Relaxed structures from a DFT study of atomic I adsorbed on Si-terminated MnP-type RhSi(011) (axes b < a < c) precovered with 8.2 I per nm²

They can include metastable forms and reference structures, such as a clean host or a free molecule. Learned potentials proposed many of the starting structures, and made any amorphous part.

A slab (I14Rh48Si48), relaxed in rev-vdW-DF2 with the first 48 atoms held:
110
Lattice="13.2151 0 0 -5.5688 11.9845 0 0 0 22.5" pbc="T T F"
Si 12.645 1.027 6
Si 5.431 1.414 6
Si 7.949 4.023 6
Si 0.735 4.41 6
Si 3.253 7.019 6
Si 9.255 7.406 6
Si -1.443 10.016 6
Si 4.559 10.403 6
Rh 10.353 0.718 6.726
Rh 1.421 2.201 6.726
Rh 5.657 3.714 6.726
Rh 9.94 5.197 6.726
Rh 0.961 6.71 6.726
Rh 5.244 8.194 6.726
Rh -3.735 9.707 6.726
Rh 0.548 11.19 6.726
Rh 3.475 0.243 6.992
Rh 7.711 1.756 6.992
Rh -1.221 3.239 6.992
Rh 3.015 4.752 6.992
Rh 7.298 6.235 6.992
Rh -1.681 7.748 6.992
Rh 2.602 9.231 6.992
Rh 6.838 10.744 6.992
Si 3.701 2.543 7.718
Si 9.702 2.93 7.718
Si -0.995 5.539 7.718
Si 5.006 5.926 7.718
Si 7.524 8.535 7.718
Si 0.31 8.922 7.718
Si 2.828 11.531 7.718
Si -4.386 11.918 7.718
Si 0.161 2.173 8.795
Si 6.162 2.559 8.795
Si 8.68 5.169 8.795
Si 1.466 5.556 8.795
Si 3.984 8.165 8.795
Si -3.23 8.552 8.795
Si -0.712 11.161 8.795
Si 5.289 11.548 8.795
Rh 6.848 0.35 9.521
Rh 11.084 1.863 9.521
Rh 2.152 3.346 9.521
Rh 6.388 4.859 9.521
Rh -2.544 6.343 9.521
Rh 1.692 7.856 9.521
Rh 5.975 9.339 9.521
Rh -3.004 10.852 9.521
Rh -0.451 4.412 9.745
Rh 4.233 1.413 9.8
Rh 8.447 2.932 9.819
Rh 3.753 5.931 9.801
Rh 8.062 7.396 9.803
Rh -0.938 8.914 9.785
Rh 3.348 10.375 9.762
Rh 7.565 11.92 9.756
Si 9.109 0.707 10.514
Si 1.932 1.085 10.502
Si 4.401 3.724 10.511
Si 10.496 4.064 10.475
Si -0.285 6.711 10.487
Si 5.789 7.069 10.496
Si 8.205 9.73 10.47
Si 1.084 10.06 10.504
Si -2.4 9.723 11.543
Si 5.66 0.409 11.605
Si 0.902 3.338 11.624
Si 6.918 3.776 11.618
Si 9.443 6.339 11.597
Si 2.228 6.755 11.604
Si 4.784 9.409 11.635
Si 11.642 0.788 11.654
Rh -1.406 3.105 12.208
Rh 3.355 0.079 12.283
Rh 2.896 4.53 12.314
Rh -1.792 7.509 12.328
Rh 2.459 9.064 12.308
Rh 6.777 10.552 12.33
Rh 7.627 1.553 12.365
Rh 7.132 6.063 12.365
Rh 8.801 8.568 12.446
Rh 0.722 1.114 12.501
Rh 4.954 2.612 12.527
Rh 9.201 4.097 12.484
Rh 0.261 5.588 12.479
Rh 4.501 7.089 12.457
Rh -0.167 10.099 12.516
Rh 4.1 11.584 12.464
Si -4.127 10.855 13.064
Si 9.955 1.901 13.277
Si 0.407 7.911 13.343
Si 6.559 8.282 13.325
Si 1.872 11.216 13.328
Si 2.694 2.209 13.389
Si 5.076 4.937 13.375
Si -1.928 5.123 13.366
I 3.457 8.14 14.647
I 6.315 1.937 14.712
I 1.535 4.852 14.658
I 8.085 5.019 14.699
I -3.153 7.883 14.674
I -1.507 10.997 14.684
I 7.464 11.776 14.85
I 10.119 1.612 15.795
I 6.699 8.392 15.932
I 2.635 1.892 16.025
I -1.797 4.896 15.998
I 4.869 4.997 15.996
I 0.189 7.933 15.982
I 2.031 11.025 15.959

A slab (I14Rh48Si48), relaxed in rev-vdW-DF2 with the first 48 atoms held:
110
Lattice="13.2151 0 0 -5.5688 11.9845 0 0 0 22.5" pbc="T T F"
Si 12.645 1.027 6
Si 5.431 1.414 6
Si 7.949 4.023 6
Si 0.735 4.41 6
Si 3.253 7.019 6
Si 9.255 7.406 6
Si -1.443 10.016 6
Si 4.559 10.403 6
Rh 10.353 0.718 6.726
Rh 1.421 2.201 6.726
Rh 5.657 3.714 6.726
Rh 9.94 5.197 6.726
Rh 0.961 6.71 6.726
Rh 5.244 8.194 6.726
Rh -3.735 9.707 6.726
Rh 0.548 11.19 6.726
Rh 3.475 0.243 6.992
Rh 7.711 1.756 6.992
Rh -1.221 3.239 6.992
Rh 3.015 4.752 6.992
Rh 7.298 6.235 6.992
Rh -1.681 7.748 6.992
Rh 2.602 9.231 6.992
Rh 6.838 10.744 6.992
Si 3.701 2.543 7.718
Si 9.702 2.93 7.718
Si -0.995 5.539 7.718
Si 5.006 5.926 7.718
Si 7.524 8.535 7.718
Si 0.31 8.922 7.718
Si 2.828 11.531 7.718
Si -4.386 11.918 7.718
Si 0.161 2.173 8.795
Si 6.162 2.559 8.795
Si 8.68 5.169 8.795
Si 1.466 5.556 8.795
Si 3.984 8.165 8.795
Si -3.23 8.552 8.795
Si -0.712 11.161 8.795
Si 5.289 11.548 8.795
Rh 6.848 0.35 9.521
Rh 11.084 1.863 9.521
Rh 2.152 3.346 9.521
Rh 6.388 4.859 9.521
Rh -2.544 6.343 9.521
Rh 1.692 7.856 9.521
Rh 5.975 9.339 9.521
Rh -3.004 10.852 9.521
Rh 3.755 5.945 9.745
Rh 4.232 1.405 9.819
Rh 8.443 2.937 9.803
Rh -0.461 4.394 9.756
Rh 8.043 7.4 9.785
Rh -0.939 8.928 9.801
Rh 3.36 10.397 9.801
Rh 7.562 11.902 9.763
Si 9.104 0.739 10.495
Si 1.935 1.068 10.514
Si 4.395 3.741 10.475
Si 10.498 4.051 10.469
Si -0.266 6.704 10.502
Si 5.77 7.064 10.487
Si 8.23 9.716 10.503
Si 1.087 10.055 10.511
Si 9.393 6.415 11.543
Si 5.642 0.374 11.619
Si 11.649 0.813 11.635
Si 6.902 3.745 11.597
Si 2.211 6.719 11.624
Si 4.75 9.36 11.604
Si -2.452 9.799 11.606
Si 0.942 3.4 11.654
Rh 2.972 4.529 12.208
Rh -1.369 3.102 12.327
Rh 7.129 6.034 12.328
Rh -1.779 7.57 12.284
Rh 2.451 9.029 12.315
Rh 6.747 10.543 12.306
Rh 3.326 0.081 12.365
Rh 7.625 1.532 12.365
Rh 9.193 4.101 12.446
Rh 0.695 1.11 12.464
Rh 4.971 2.58 12.483
Rh 0.27 5.618 12.501
Rh 4.522 7.086 12.479
Rh 8.792 8.599 12.516
Rh -0.156 10.087 12.526
Rh 4.096 11.563 12.456
Si -2.068 5.325 13.064
Si 9.879 1.947 13.323
Si 2.662 2.339 13.277
Si 6.566 8.198 13.344
Si -4.269 10.918 13.327
Si 5.023 4.905 13.365
Si 0.432 7.868 13.389
Si 1.902 11.179 13.374
I 5.485 11.053 14.646
I 6.278 1.96 14.699
I 8.044 4.961 14.675
I -3.043 7.767 14.685
I 3.315 7.929 14.659
I -1.341 11.04 14.712
I -0.548 4.24 14.847
I 2.334 2.368 15.795
I 9.923 2.119 15.93
I 4.763 4.929 15.998
I 0.166 7.683 16.026
I 6.68 8.008 15.983
I -4.513 10.989 15.956
I 2.042 11.015 15.995

A slab (I14Rh48Si48), relaxed in rev-vdW-DF2 with the first 48 atoms held:
110
Lattice="13.2151 0 0 -5.5688 11.9845 0 0 0 22.5" pbc="T T F"
Si 12.645 1.027 6
Si 5.431 1.414 6
Si 7.949 4.023 6
Si 0.735 4.41 6
Si 3.253 7.019 6
Si 9.255 7.406 6
Si -1.443 10.016 6
Si 4.559 10.403 6
Rh 10.353 0.718 6.726
Rh 1.421 2.201 6.726
Rh 5.657 3.714 6.726
Rh 9.94 5.197 6.726
Rh 0.961 6.71 6.726
Rh 5.244 8.194 6.726
Rh -3.735 9.707 6.726
Rh 0.548 11.19 6.726
Rh 3.475 0.243 6.992
Rh 7.711 1.756 6.992
Rh -1.221 3.239 6.992
Rh 3.015 4.752 6.992
Rh 7.298 6.235 6.992
Rh -1.681 7.748 6.992
Rh 2.602 9.231 6.992
Rh 6.838 10.744 6.992
Si 3.701 2.543 7.718
Si 9.702 2.93 7.718
Si -0.995 5.539 7.718
Si 5.006 5.926 7.718
Si 7.524 8.535 7.718
Si 0.31 8.922 7.718
Si 2.828 11.531 7.718
Si -4.386 11.918 7.718
Si 0.161 2.173 8.795
Si 6.162 2.559 8.795
Si 8.68 5.169 8.795
Si 1.466 5.556 8.795
Si 3.984 8.165 8.795
Si -3.23 8.552 8.795
Si -0.712 11.161 8.795
Si 5.289 11.548 8.795
Rh 6.848 0.35 9.521
Rh 11.084 1.863 9.521
Rh 2.152 3.346 9.521
Rh 6.388 4.859 9.521
Rh -2.544 6.343 9.521
Rh 1.692 7.856 9.521
Rh 5.975 9.339 9.521
Rh -3.004 10.852 9.521
Rh 8.069 7.408 9.745
Rh 4.22 1.387 9.762
Rh 8.438 2.932 9.756
Rh -0.463 4.409 9.8
Rh 3.751 5.928 9.819
Rh -0.943 8.927 9.801
Rh 3.366 10.393 9.803
Rh 7.581 11.91 9.785
Si 9.078 0.742 10.47
Si 1.956 1.071 10.504
Si 4.413 3.703 10.514
Si 10.451 4.082 10.502
Si -0.295 6.72 10.511
Si 5.8 7.06 10.475
Si 8.234 9.707 10.487
Si 1.093 10.065 10.496
Si 11.688 0.735 11.543
Si 5.657 0.421 11.635
Si 0.964 3.405 11.605
Si 9.421 6.334 11.624
Si 2.221 6.772 11.618
Si 4.747 9.335 11.597
Si -2.468 9.751 11.604
Si 6.946 3.784 11.655
Rh 7.113 6.101 12.208
Rh 3.332 0.075 12.308
Rh 7.65 1.563 12.33
Rh -1.341 3.075 12.283
Rh -1.8 7.526 12.314
Rh 6.727 10.505 12.328
Rh 2.931 4.549 12.365
Rh 2.436 9.059 12.365
Rh 4.105 11.564 12.446
Rh 0.706 1.11 12.516
Rh 4.973 2.595 12.464
Rh 9.241 4.11 12.501
Rh 0.258 5.608 12.527
Rh 4.505 7.093 12.484
Rh 8.78 8.585 12.479
Rh -0.195 10.085 12.457
Si 9.961 1.866 13.064
Si 2.745 2.227 13.328
Si 5.259 4.897 13.277
Si -4.289 10.908 13.344
Si 1.863 11.278 13.325
Si -2.002 5.205 13.389
Si 0.381 7.933 13.375
Si 6.591 8.119 13.366
I -1.239 11.136 14.647
I -0.634 2.009 14.684
I 1.619 4.933 14.712
I -3.161 7.848 14.658
I 3.389 8.016 14.699
I 5.366 10.88 14.674
I 8.338 2.787 14.85
I 5.423 4.608 15.795
I 2.003 11.388 15.932
I 2.904 2.037 15.959
I -2.06 4.888 16.025
I 6.722 7.892 15.998
I 0.173 7.993 15.996
I -4.507 10.929 15.982

A slab (I14Rh48Si48), relaxed in rev-vdW-DF2 with the first 48 atoms held:
110
Lattice="13.2151 0 0 -5.5688 11.9845 0 0 0 22.5" pbc="T T F"
Si 12.645 1.027 6
Si 5.431 1.414 6
Si 7.949 4.023 6
Si 0.735 4.41 6
Si 3.253 7.019 6
Si 9.255 7.406 6
Si -1.443 10.016 6
Si 4.559 10.403 6
Rh 10.353 0.718 6.726
Rh 1.421 2.201 6.726
Rh 5.657 3.714 6.726
Rh 9.94 5.197 6.726
Rh 0.961 6.71 6.726
Rh 5.244 8.194 6.726
Rh -3.735 9.707 6.726
Rh 0.548 11.19 6.726
Rh 3.475 0.243 6.992
Rh 7.711 1.756 6.992
Rh -1.221 3.239 6.992
Rh 3.015 4.752 6.992
Rh 7.298 6.235 6.992
Rh -1.681 7.748 6.992
Rh 2.602 9.231 6.992
Rh 6.838 10.744 6.992
Si 3.701 2.543 7.718
Si 9.702 2.93 7.718
Si -0.995 5.539 7.718
Si 5.006 5.926 7.718
Si 7.524 8.535 7.718
Si 0.31 8.922 7.718
Si 2.828 11.531 7.718
Si -4.386 11.918 7.718
Si 0.161 2.173 8.795
Si 6.162 2.559 8.795
Si 8.68 5.169 8.795
Si 1.466 5.556 8.795
Si 3.984 8.165 8.795
Si -3.23 8.552 8.795
Si -0.712 11.161 8.795
Si 5.289 11.548 8.795
Rh 6.848 0.35 9.521
Rh 11.084 1.863 9.521
Rh 2.152 3.346 9.521
Rh 6.388 4.859 9.521
Rh -2.544 6.343 9.521
Rh 1.692 7.856 9.521
Rh 5.975 9.339 9.521
Rh -3.004 10.852 9.521
Rh 3.759 5.937 9.743
Rh 4.24 1.406 9.808
Rh 8.443 2.933 9.806
Rh -0.475 4.385 9.762
Rh 8.048 7.4 9.82
Rh -0.945 8.924 9.81
Rh 3.364 10.402 9.777
Rh 7.573 11.915 9.796
Si 9.094 0.731 10.509
Si 1.964 1.083 10.479
Si 4.409 3.739 10.464
Si 10.465 4.077 10.482
Si -0.302 6.69 10.48
Si 5.764 7.058 10.527
Si 8.219 9.715 10.525
Si 1.076 10.074 10.485
Si 5.629 0.38 11.61
Si 11.61 0.743 11.587
Si 0.953 3.402 11.634
Si 6.939 3.775 11.61
Si 9.435 6.401 11.602
Si 2.26 6.707 11.562
Si 4.767 9.372 11.605
Si -2.467 9.782 11.613
Rh -1.367 3.065 12.246
Rh 2.98 4.52 12.203
Rh 2.459 9.08 12.228
Rh 3.312 0.078 12.35
Rh -1.793 7.547 12.349
Rh 0.664 1.079 12.431
Rh 7.606 1.536 12.365
Rh 7.137 6.057 12.379
Rh 6.716 10.519 12.363
Rh 4.978 2.588 12.463
Rh 9.243 4.108 12.516
Rh 0.277 5.602 12.456
Rh 4.494 7.108 12.526
Rh 8.782 8.616 12.537
Rh -0.157 10.097 12.532
Rh 4.086 11.606 12.514
Si 0.528 7.873 13.085
Si 2.706 2.332 13.284
Si 5.058 4.917 13.326
Si -1.935 5.235 13.261
Si 9.805 1.934 13.406
Si 6.526 8.21 13.394
Si -4.299 10.939 13.375
Si 1.879 11.195 13.381
I -0.523 1.978 14.584
I 6.277 2.018 14.7
I 8.117 5.059 14.719
I 2.837 7.756 14.664
I -3.039 7.958 14.731
I 5.279 10.823 14.714
I -1.326 11.092 14.705
I -0.83 5.346 15.645
I 2.601 2.389 15.882
I 4.815 4.997 15.97
I 6.625 8.005 16.042
I 1.905 10.924 16.031
I -4.517 11.008 16.023
I 9.641 2.118 16.07

A slab (I14Rh48Si48), relaxed in rev-vdW-DF2 with the first 48 atoms held:
110
Lattice="13.2151 0 0 -5.5688 11.9845 0 0 0 22.5" pbc="T T F"
Si 12.645 1.027 6
Si 5.431 1.414 6
Si 7.949 4.023 6
Si 0.735 4.41 6
Si 3.253 7.019 6
Si 9.255 7.406 6
Si -1.443 10.016 6
Si 4.559 10.403 6
Rh 10.353 0.718 6.726
Rh 1.421 2.201 6.726
Rh 5.657 3.714 6.726
Rh 9.94 5.197 6.726
Rh 0.961 6.71 6.726
Rh 5.244 8.194 6.726
Rh -3.735 9.707 6.726
Rh 0.548 11.19 6.726
Rh 3.475 0.243 6.992
Rh 7.711 1.756 6.992
Rh -1.221 3.239 6.992
Rh 3.015 4.752 6.992
Rh 7.298 6.235 6.992
Rh -1.681 7.748 6.992
Rh 2.602 9.231 6.992
Rh 6.838 10.744 6.992
Si 3.701 2.543 7.718
Si 9.702 2.93 7.718
Si -0.995 5.539 7.718
Si 5.006 5.926 7.718
Si 7.524 8.535 7.718
Si 0.31 8.922 7.718
Si 2.828 11.531 7.718
Si -4.386 11.918 7.718
Si 0.161 2.173 8.795
Si 6.162 2.559 8.795
Si 8.68 5.169 8.795
Si 1.466 5.556 8.795
Si 3.984 8.165 8.795
Si -3.23 8.552 8.795
Si -0.712 11.161 8.795
Si 5.289 11.548 8.795
Rh 6.848 0.35 9.521
Rh 11.084 1.863 9.521
Rh 2.152 3.346 9.521
Rh 6.388 4.859 9.521
Rh -2.544 6.343 9.521
Rh 1.692 7.856 9.521
Rh 5.975 9.339 9.521
Rh -3.004 10.852 9.521
Rh 3.372 10.405 9.746
Rh 4.238 1.404 9.804
Rh 8.454 2.922 9.785
Rh -0.475 4.383 9.764
Rh 3.742 5.928 9.756
Rh 8.057 7.405 9.801
Rh -0.945 8.924 9.82
Rh 7.576 11.923 9.803
Si 9.107 0.72 10.485
Si 1.966 1.076 10.496
Si 4.382 3.736 10.47
Si 10.475 4.067 10.504
Si -0.284 6.699 10.514
Si 5.755 7.078 10.502
Si 8.224 9.716 10.511
Si 1.103 10.056 10.476
Si 6.992 3.732 11.543
Si 5.62 0.347 11.597
Si 11.62 0.763 11.604
Si 0.96 3.416 11.635
Si 9.484 6.401 11.605
Si 4.726 9.33 11.625
Si -2.474 9.769 11.618
Si 2.249 6.78 11.653
Rh 2.417 9.097 12.207
Rh 7.601 1.518 12.327
Rh -1.365 3.072 12.313
Rh 2.953 4.558 12.327
Rh 7.178 6.072 12.282
Rh 6.719 10.523 12.316
Rh 3.308 0.071 12.368
Rh 4.979 2.575 12.447
Rh -1.765 7.546 12.366
Rh 0.677 1.097 12.458
Rh 9.225 4.108 12.516
Rh 0.278 5.591 12.465
Rh 4.543 7.105 12.501
Rh 8.777 8.605 12.526
Rh -0.19 10.09 12.486
Rh 4.084 11.581 12.478
Si 5.264 4.863 13.061
Si 9.801 1.92 13.341
Si 2.737 2.29 13.326
Si -1.951 5.225 13.329
Si 0.563 7.893 13.277
Si 6.518 8.201 13.386
Si -4.315 10.93 13.374
Si 1.897 11.116 13.366
I 6.245 1.895 14.673
I -0.356 2.158 14.651
I 7.89 5.011 14.686
I -3.071 7.933 14.711
I 5.364 10.856 14.656
I -1.303 11.015 14.701
I 3.638 5.779 14.848
I 0.729 7.604 15.796
I 2.886 2.394 15.935
I 9.585 1.942 15.98
I -1.793 5.035 15.962
I 6.45 7.888 16.021
I 2.028 10.889 15.997
I -4.521 10.986 15.996

A slab (I13Rh48Si48), relaxed in rev-vdW-DF2 with the first 48 atoms held:
109
Lattice="13.2151 0 0 -5.5688 11.9845 0 0 0 22.5" pbc="T T F"
Si 12.645 1.027 6
Si 5.431 1.414 6
Si 7.949 4.023 6
Si 0.735 4.41 6
Si 3.253 7.019 6
Si 9.255 7.406 6
Si -1.443 10.016 6
Si 4.559 10.403 6
Rh 10.353 0.718 6.726
Rh 1.421 2.201 6.726
Rh 5.657 3.714 6.726
Rh 9.94 5.197 6.726
Rh 0.961 6.71 6.726
Rh 5.244 8.194 6.726
Rh -3.735 9.707 6.726
Rh 0.548 11.19 6.726
Rh 3.475 0.243 6.992
Rh 7.711 1.756 6.992
Rh -1.221 3.239 6.992
Rh 3.015 4.752 6.992
Rh 7.298 6.235 6.992
Rh -1.681 7.748 6.992
Rh 2.602 9.231 6.992
Rh 6.838 10.744 6.992
Si 3.701 2.543 7.718
Si 9.702 2.93 7.718
Si -0.995 5.539 7.718
Si 5.006 5.926 7.718
Si 7.524 8.535 7.718
Si 0.31 8.922 7.718
Si 2.828 11.531 7.718
Si -4.386 11.918 7.718
Si 0.161 2.173 8.795
Si 6.162 2.559 8.795
Si 8.68 5.169 8.795
Si 1.466 5.556 8.795
Si 3.984 8.165 8.795
Si -3.23 8.552 8.795
Si -0.712 11.161 8.795
Si 5.289 11.548 8.795
Rh 6.848 0.35 9.521
Rh 11.084 1.863 9.521
Rh 2.152 3.346 9.521
Rh 6.388 4.859 9.521
Rh -2.544 6.343 9.521
Rh 1.692 7.856 9.521
Rh 5.975 9.339 9.521
Rh -3.004 10.852 9.521
Rh -0.947 8.917 9.747
Rh 4.247 1.418 9.764
Rh 8.443 2.934 9.802
Rh -0.461 4.389 9.753
Rh 3.76 5.952 9.753
Rh 8.042 7.398 9.771
Rh 3.362 10.403 9.823
Rh 7.563 11.905 9.77
Si 9.098 0.73 10.537
Si 1.959 1.059 10.511
Si 4.395 3.739 10.465
Si 10.494 4.051 10.474
Si -0.256 6.706 10.476
Si 5.771 7.075 10.49
Si 8.243 9.72 10.504
Si 1.071 10.043 10.528
Si 9.387 6.391 11.524
Si 5.629 0.369 11.647
Si 11.646 0.801 11.636
Si 0.921 3.38 11.648
Si 6.886 3.744 11.601
Si 2.22 6.729 11.644
Si 4.789 9.391 11.63
Si -2.396 9.856 11.636
Rh 2.949 4.521 12.189
Rh -1.738 7.596 12.198
Rh 3.32 0.174 12.276
Rh -1.4 3.097 12.328
Rh 7.122 6.044 12.295
Rh 2.483 9.048 12.338
Rh 7.62 1.541 12.371
Rh 9.174 4.113 12.445
Rh 6.804 10.543 12.373
Rh 0.678 1.106 12.457
Rh 4.953 2.599 12.486
Rh 0.251 5.597 12.466
Rh 4.518 7.082 12.478
Rh 8.833 8.558 12.46
Rh -0.131 10.099 12.511
Rh 4.126 11.586 12.521
Si -2.094 5.361 13.107
Si 2.643 2.333 13.281
Si 0.458 7.858 13.317
Si 6.62 8.221 13.333
Si -4.092 10.907 13.261
Si 9.858 1.966 13.358
Si 4.976 4.902 13.403
Si 1.855 11.195 13.382
I 7.919 4.877 14.641
I -2.982 7.562 14.598
I 6.087 1.768 14.698
I 3.5 8.162 14.661
I 5.78 11.35 14.717
I -0.566 4.169 14.811
I -3.47 10.785 15.722
I 2.212 2.372 15.78
I 0.282 7.598 15.907
I 6.849 8.163 15.935
I 9.773 2.18 15.974
I 4.689 4.989 15.992
I 1.911 10.98 15.977
